DFT results

1. hafnium(IV) oxide [P-3m1], neutral native Hf interstitial (Hf_i), 27-atom supercell, O-rich conditions: PBE+D3(BJ) formation energy 10.8 eV
2. InAl2Sb3 [P3m1], neutral Sb vacancy (next to 4 Al), 24-atom cell, from the pure elements: MACE-MPA-0 (machine-learned potential) formation energy 3.2 eV
3. ordered Sn0.0625Ge0.5625Si0.375 [P3m1], neutral vacant Si site (Va_Si) (site 5 of 6), 48-site supercell, all Δμ = 0 relative to the elemental phases: rev-vdW-DF2 (remark: doubtful: it includes the strain energy of another functional's geometry) formation energy 2.8 eV
4. WGeSi [I4mm], neutral antisite W on the Ge sublattice (W_Ge), 27-site supercell, all Δμ = 0 relative to the elemental phases: LDA (remark: doubtful: it includes the strain energy of another functional's geometry) formation energy 2.8 eV
5. LiRuZn2 [Fm-3m], neutral antisite Ru on the Li sublattice (Ru_Li), 32-site supercell, all Δμ = 0 relative to the elemental phases: GGA-PBEsol (remark: doubtful: it includes the strain energy of another functional's geometry) formation energy 0.8 eV
6. MgZnSn2O6 [R3], neutral Sn interstitial, 40-atom cell, from the pure elements: GGA-PBE formation energy 5.7 eV
7. half-Heusler ZrPdSn, neutral native Pd interstitial (Pd_i), 24-site supercell, all Δμ = 0 relative to the elemental phases: r²SCAN formation energy 0.2 eV
8. TaNbN [P31m], neutral H interstitial, 27-atom cell, from the pure elements: GGA-PBE formation energy 0.1 eV
9. Hf2Ti3CN4 [R3m], neutral N-on-C antisite, 40-atom cell, from the pure elements: GGA-PBEsol formation energy -2.1 eV
10. Ta4GeC3 [P-43m], neutral vacant C site (Va_C), 64-site supercell, all Δμ = 0 relative to the elemental phases: optB88-vdW (remark: doubtful: it includes the strain energy of another functional's geometry) formation energy 2.0 eV
11. lithium nitrate [R-3c], neutral vacant Li site (Va_Li), 40-site supercell, all Δμ = 0 relative to the elemental phases: GGA-PBEsol formation energy 5.1 eV
12. rock-salt hafnium(III) nitride, neutral vacant Hf site (Va_Hf), 32-atom supercell, Hf-rich conditions: GGA-PBE (remark: doubtful) formation energy 1.8 eV